Calculations on Nb substituting for Hf in MnHfF6 in Fm-3m (1 in 4) with LDA (remark: doubtful) yield a net spin moment of the cell of 19 μB and a largest spin moment on one atom of 4.449 μB.
With PET-OMat-S (machine-learned potential), we obtain for a neutral Mg-on-Al antisite in MgY3Pd2CuAl2 in Amm2 (36-atom cell, from the pure elements) a formation energy of 0.61 eV.
With r²SCAN+SOC, we obtain for a neutral Y vacancy (next to 2 Bi, 3 Ga and 10 Y) in Y10Ga3Bi3 in P-62m (32-atom cell) a density of states within about 0.4 eV of the Fermi level of 0.753 states/eV per atom.
Calculations on Bi_Ge in Ca4Ag3Ge in R-3m (substituted fraction x = 1/4) with r2SCAN yield a density of states within about 0.4 eV of the Fermi level of 0.437 states/eV per atom.
With LDA, we obtain for Hf_Ta^× (next to 4 Hf, 4 Si and 7 Ta) in HfTa3Si2 in Fmm2 (36-atom simulation cell) a density of states within about 0.4 eV of the Fermi level of 0.565 states/eV per atom.
With HSE06, we obtain for a (10-10)-oriented MnCoGe surface in P63/mmc (3.5 Å thick film) (remark: doubtful) a work function of 4.59 eV.
Calculations on MgAgInSe3 in Cm with HSE06 yield a formation energy of -0.83 eV per atom.
Calculations on Pb7S2Se2Te3 in P-1 with r²SCAN-L (remark: doubtful: it includes the strain energy of another functional's geometry) yield a formation energy of -0.59 eV per atom.
Calculations on Sc_Pt^× in ScHfPt in Pnma (vs. pure elements, 24 atoms/cell) with SevenNet-l3i5 (machine-learned potential) yield a formation energy of 4.06 eV.
With PBEsol, we obtain for a neutral Sb vacancy (site 1 of 3) in La2Pd3AuSb4 in P-4m2 (30-atom cell, from the pure elements) (remark: doubtful: the cell's symmetry or starting geometry may have kept it from a lower structure) a formation energy of 1.29 eV.
With PBEsol, we obtain for Sr2Y2Au2Se3S3 in Pm a hole mass (harmonic mean over directions) of 0.605 m_e.
With HSE06, we obtain for Ga substituting for In in Pt7In in Fm-3m (1 in 8) a density of states within about 0.4 eV of the Fermi level of 0.918 states/eV per atom.
Calculations on Ba2SeH2 in P-3m1 with PBEsol yield a calculated band gap of 1.85 eV.
With LDA, we obtain for a (0 0 1)-oriented orthorhombic CaZrO3 surface in Pnma (11.1 Å thick film) an ionization potential of 6.25 eV.
Calculations on Al_Hg (site 3 of 4) in ordered Mg0.2Hg0.8Te in Cm (substituted fraction x = 1/12) with GAM (remark: doubtful: it includes the strain energy of another functional's geometry) yield a substitution energy of 0.56 eV.
Calculations on a (1 0 1)-oriented CsRu2As2 surface in I4/mmm (7.7 Å thick film) with MGGAC yield a work function of 3.95 eV.
With LDA, we obtain for a (10-10)-oriented hexagonal UPt3 surface (9.8 Å thick film) a surface energy of 2.01 J/m².
Calculations on a nanosheet of VPt4S3Se7 in Cm (N = 2 layers) with r²SCAN+D3(BJ) yield a cleavage energy of 0.50 J/m².
Calculations on Hf substituting for Zr in ZrTi2AgN in P4/mmm (12.5% Hf) with rev-vdW-DF2 yield a density of states within about 0.4 eV of the Fermi level of 0.816 states/eV per atom.
With HSE06, we obtain for a (0 0 1)-oriented ZrTa5Ru6 surface in P2/m (6.8 Å thick film) a density of states within about 0.2 eV of the Fermi level of 0.428 states/eV per atom.
Calculations on As_P in W3P in C2 (substituted fraction x = 1/8) with HSE06 yield a density of states within about 0.4 eV of the Fermi level of 0.484 states/eV per atom.
With PBEsol, we obtain for Ca2Pd2Cu in Immm (remark: without LO-TO splitting) a highest zone-center phonon frequency of 224 cm⁻¹.
With rVV10+SOC, we obtain for NbIr3 in P63/mmc a density of states within about 0.2 eV of the Fermi level of 0.423 states/eV per atom.
Calculations on Sr substituting for Ba in BaRh3Ge2 in P6/mmm (1 in 6) with vdW-DF3-opt1 yield a density of states within about 0.4 eV of the Fermi level of 0.366 states/eV per atom.